DFT results

BaLaMgRuO₆ (I4̄) / DFT (r2SCAN) / heat of formation: -2.65 eV atom⁻¹
CuAu-ordered InAlAs₂ (P4̄m2) / Slack's formula on r²SCAN's elastic constants / κ_L (Slack, 300 K): 10.0 W/(m·K)
Tl₂Hg₃Se₄ (C2/c) / r²SCAN+rVV10 / calculated density: 8.76 g/cm3 / E_hull (compound itself excluded from the hull): -24 meV per atom / cohesive energy (E_coh): 2.29 eV atom⁻¹
Zr₃Ni₆Al₂ (Im3̄m) / DFT (r2SCAN) / compression modulus: 158 GPa